Computed values

r2SCAN run on Al5As2P3 (space group R3m), -0.75% biaxial strain in the (0001) plane finished: lowest zone-center optical phonon frequency (negative if imaginary) = 63.74 cm^-1, orientationally averaged electronic relative permittivity ε_r,∞ = 7.641, isotropically averaged refractive index n(λ → ∞) = 2.764, extraordinary minus ordinary refractive index = 0.013
PET-OMAD-S (machine-learned potential) run on Cd3SnSe4 (space group I-42m), on the lattice of Cd3ZnSe4 finished: lowest zone-center optical phonon frequency (negative if imaginary) = -58.67 cm^-1
HSE06 run on InN2Ti4Zn (space group P-6m2, #187) finished: lowest zone-center optical phonon frequency (negative if imaginary) = 80.09 cm^-1
PBEsol run on Ru3Zr5 (space group P4/mmm, #123) finished: lowest zone-center optical phonon frequency (negative if imaginary) = 63.09 cm^-1
HSE06 run on Zn6S3Se2Te (space group P3m1) finished: lowest zone-center optical phonon frequency (negative if imaginary) = 32.75 cm^-1
PBEsol run on CaSnTe2 (space group P4/mmm, #123) finished: lowest zone-center optical phonon frequency (negative if imaginary) = 26.60 cm^-1
HSE06 run on Al2BiLaO6 (space group Imm2, #44), under uniaxial strain of +3% in the [100] direction, other dimensions fixed finished: lowest zone-center optical phonon frequency (negative if imaginary) = 34.30 cm^-1
PBEsol run on ScTe (space group P63/mmc), at 1.5 GPa finished: lowest zone-center optical phonon frequency (negative if imaginary) = 79.71 cm^-1
PBEsol run on N5Nb4 (space group I4/m, #87), -0.8% biaxial strain parallel to (001) finished: lowest zone-center optical phonon frequency (negative if imaginary) = 149.7 cm^-1
AM05 run on PtTa2 (space group I4/mmm, #139) finished: lowest zone-center optical phonon frequency (negative if imaginary) = 103.7 cm^-1
PET-MAD-S 1.6 (machine-learned potential) run on gamma-AlTi, uniaxial strain ε = -1% along [001] finished: lowest zone-center optical phonon frequency (negative if imaginary) = 295.3 cm^-1
r2SCAN run on Mg2SSe2Zn (space group P3m1, #156), at the lattice parameters of Cd2ZnSSe2 finished: lowest zone-center optical phonon frequency (negative if imaginary) = 33.92 cm^-1
PBEsol run on F6PdTl2 (space group Fm-3m, #225), uniaxial strain ε = -1.5% along [110] finished: lowest zone-center optical phonon frequency (negative if imaginary) = 38.75 cm^-1, orientationally averaged electronic relative permittivity ε_r,∞ = 3.148, isotropically averaged refractive index n(λ → ∞) = 1.774
PET-OMat-S (machine-learned potential) run on Au2GeSSe2 (space group Cmc2_1, #36) (remark: doubtful: it relaxed to a cell whose proportions differ from the given one's by over 8%) finished: lowest zone-center optical phonon frequency (negative if imaginary) = 25.65 cm^-1
HSE06 run on Ga2Na5 (space group R-3m, #166) finished: lowest zone-center optical phonon frequency (negative if imaginary) = 26.03 cm^-1
r2SCAN run on Cd4S7SeZn4 (space group P3m1, #156) finished: lowest zone-center optical phonon frequency (negative if imaginary) = 20.49 cm^-1, average lattice thermal conductivity at 300 K = 4.955 W/m-K, in-plane (⊥ c) lattice thermal conductivity at 300 K = 5.654 W/m-K, lattice thermal conductivity in the c direction at 300 K = 3.557 W/m-K, isotropic average of the lattice thermal conductivity tensor at 300 K in the absence of isotopic disorder = 5.105 W/m-K
PBEsol run on Mg5SeTe4 (space group I-4m2, #119), -3% biaxial strain parallel to (001) finished: lowest zone-center optical phonon frequency (negative if imaginary) = 34.21 cm^-1, orientationally averaged electronic relative permittivity ε_r,∞ = 5.520, isotropically averaged refractive index n(λ → ∞) = 2.350, extraordinary minus ordinary refractive index = 0.015
HSE06 run on Mo2IrRh (space group P4/mmm), +2.4% biaxial strain in the (001) plane, other dimensions held (remark: doubtful: differences from other cells or methods may come from unequal k-meshes, smearings or other settings) finished: lowest zone-center optical phonon frequency (negative if imaginary) = 109.3 cm^-1
r²SCAN+D3(BJ)-ATM run on Au2BaMgO8V2 (space group P-3, #147) finished: lowest zone-center optical phonon frequency (negative if imaginary) = 17.38 cm^-1, orientationally averaged electronic relative permittivity ε_r,∞ = 5.179, isotropically averaged refractive index n(λ → ∞) = 2.276, extraordinary minus ordinary refractive index = -0.149
PET-OMat-S (machine-learned potential) run on PtRh4Ti5 (space group P4/mmm) finished: lowest zone-center optical phonon frequency (negative if imaginary) = 46.40 cm^-1
PET-OMAD-S (machine-learned potential) run on AgAlHfPd (space group F-43m, #216) finished: lowest zone-center optical phonon frequency (negative if imaginary) = 96.35 cm^-1
PET-OMAD-S (machine-learned potential) run on CSi5Sn2 (space group Cmm2, #35) finished: lowest zone-center optical phonon frequency (negative if imaginary) = 77.38 cm^-1
PBEsol run on YNiHgGe2 (space group I-4m2), on the lattice of YNiHgSi2 finished: lowest zone-center optical phonon frequency (negative if imaginary) = 25.75 cm^-1
PBEsol run on Na2WOCl5 (space group I4mm) finished: lowest zone-center optical phonon frequency (negative if imaginary) = -71.13 cm^-1